We ran PBEsol on HSE06 geometries on interstitial H (charge -2; spin moment 1 μB; 4.5 Å into the amorphous Hf0.5Zr0.5O2 from the interface; nearest its centre are H at 0.0 Å, Zr at 1.9 Å and Hf at 2.2 Å) in a stack of amorphous Hf0.5Zr0.5O2 on amorphous SiO2 (remark: atoms' shifts narrowly missed their lab check; one small model of the interface; includes a wider rearrangement of the stack) and found that its initial-state contribution to the defect-induced Zr 3d binding-energy shift of an atom 3.5 Å from the defect's center is -0.82 eV, its initial-state contribution to the defect-induced O 1s binding-energy shift of an atom 3.6 Å from the defect's center is -0.01 eV and its initial-state contribution to the defect-induced Zr 3d binding-energy shift of an atom 3.7 Å from the defect's center is -0.27 eV. We ran PBEsol on HSE06 geometries on interstitial O (charge -2; 3.2 Å into the amorphous ZrO2 from the SiO2/ZrO2 interface nearest the channel's lower face; nearest its centre are O at 0.0 Å, Zr at 2.0 Å and Zr at 2.2 Å) in a stack of ZrO2/SiO2 bilayer on (001) silicon (remark: atoms' shifts narrowly missed their lab check; one small model of the interface; includes a wider rearrangement of the stack) and found that its initial-state contribution to the defect-induced Zr 3d binding-energy shift of an atom 2.0 Å from the defect's center is -0.12 eV, its initial-state contribution to the defect-induced Zr 3d binding-energy shift of an atom 2.2 Å from the defect's center is 0.16 eV, its initial-state contribution to the defect-induced Zr 3d binding-energy shift of an atom 2.3 Å from the defect's center is 0.18 eV, its initial-state contribution to the defect-induced O 1s binding-energy shift of an atom 2.5 Å from the defect's center is -0.44 eV, its defect-induced O 1s XPS binding energy shift in the initial-state approximation for the one atom of the lower-valued of 2 types located 2.6 Å from the center of the defect is -0.29 eV and its defect-induced O 1s core-level binding energy shift (initial-state approximation, single atom at 2.6 Å from the defect centre, higher-valued of 2 groups there) is -0.06 eV.